| Crystal | Space group | Method | Enthalpy of formation [eV per atom] |
|---|---|---|---|
| Cr3RhS6 | R-3 | r²SCAN | -0.91 |
| Ca2SnSbO6 | P21/m | r²SCAN | -2.31 |
| Zr4NiRu | I422 | r²SCAN | -0.34 |
| NaTl3U2S6 | C2/m | r2SCAN+rVV10 | -1.25 |
| C9H24Al2N2 | P2/c | r2SCAN+rVV10 | -0.16 |
| Cs2RbIF6 | P-1 | r²SCAN | -2.35 |
| Ag2CuPtO4 | P2/m | r2SCAN+U | -0.57 |
| V2CuAl | P21/m | r²SCAN | -0.17 |
| LaYMg2 | P4/mmm | r²SCAN | -0.10 |
| Li2Be2O3 | C2/c | r²SCAN | -2.55 |
| Na2Cd2O3 | P21/c | r²SCAN | -1.30 |
| Cs3KPb2F9 | P-3m1 | r²SCAN | -2.71 |